First-principles data

Q: What does r2SCAN+rVV10 give for orthorhombic GaSc3C3 (Pmma)?
A: The volume is 14.3 Å³ per atom.

Task: estimate the r2SCAN result for tetragonal Zr4YN5 (I4/m).
Answer: volume 12.5 Å³ per atom

Task: estimate the r2SCAN+rVV10 result for monoclinic GaTb3Te2 (C2/m).
Answer: volume 28.2 Å³ per atom

Task: estimate the r2SCAN result for ThOs2SiC (Cmcm).
Answer: volume 15.9 Å³ per atom